beta-gallium oxide in C2/m, Ca–In defect pair (Ca_Ga–In_Ga), charge 0, spin 1/2, on the Ga site with 6 O at a mean 2.00 Å and the Ga site with 6 O at a mean 2.00 Å, about C1 symmetry, nucleus: Ca with 6 O at 2.14 to 2.32 Å, part of the defect, 2.32 Å from the atom with the most spin / DD-PBE0 on HSE06 geometries (remark: the isotropic part lacks core polarization) / ⁴³Ca Fermi-contact hyperfine constant 2.17 MHz / anisotropic ⁴³Ca hyperfine constant b (A∥ = a + 2b) -0.44 MHz
cubic yttrium oxide in Ia-3, Ca–N defect pair (Ca_Y–N_O), charge +1, spin 1/2, on the Y site with 6 O at a mean 2.28 Å, about C1 symmetry, nucleus: Ca with 5 O at 2.27 to 2.33 Å and 1 N at 2.36 Å, part of the defect, 2.36 Å from the atom with the most spin / hybrid DFT (HSE06) (remark: the isotropic part lacks core polarization) / ⁴³Ca Fermi-contact hyperfine constant 1.40 MHz / anisotropic ⁴³Ca hyperfine constant b (A∥ = a + 2b) -1.36 MHz
α-Al2O3 in R-3c, Ca on Al's site, charge +2, spin 3/2, about C3 symmetry, nucleus: Ca with 6 O at 2.16 to 2.27 Å, part of the defect, 4.12 Å from the atom with the most spin / hybrid DFT (HSE06) (remark: the ground state is unsure; the isotropic part lacks core polarization) / ⁴³Ca Fermi-contact hyperfine constant -11.6 MHz / anisotropic ⁴³Ca hyperfine constant b (A∥ = a + 2b) 0.88 MHz